compound	symmetry	theory	result
KCoFeS2	I-4m2	DFT-r2SCAN	largest local moment 3.24 μB; saturation magnetisation μ_0M_s 0.75 T; absolute spin polarisation at the Fermi level 100 %; energy gain of the FM state over the most stable alternative spin configuration 0.0 meV per magnetic atom
dinickel trioxide	R-3	r²SCAN+rVV10	largest local moment 1.46 μB; saturation magnetisation μ_0M_s 0.00 T; energy gain of the FM state over the most stable alternative spin configuration -20 meV per magnetic atom